First-principles data

compound  symmetry  functional  density of states within about 0.2 eV of the Fermi level [states/eV per atom]
IrGa  P63/mmc  DFT-HSE06  0.134
monoclinic Ag<sub>3</sub>InLa<sub>2</sub>  Cm, monoclinic  r2SCAN+D3(BJ)  0.651